Simulation summary

formula; case; functional; remark; hole effective mass mh* harmonically averaged over directions [m_0]
R-phase BiFeO₃; biaxially strained by -2% in the (11-20) plane; DFT (PBEsol); doubtful; 3.199